DFT results

tetragonal Co6 Lu1 Sc1 Ti4 (space group I4/mmm)
functional: r²SCAN
electronic density of states near the Fermi level (within about 0.4 eV): 0.438 states/eV per atom
DOS spin polarization near E$_F$: 63.08 %
maximum atom-resolved spin moment: 1.326 μB
mixing enthalpy with respect to P4/mmm ScTi$_2$Co$_3$ and P4/mmm LuTi$_2$Co$_3$: -62.31 meV atom⁻¹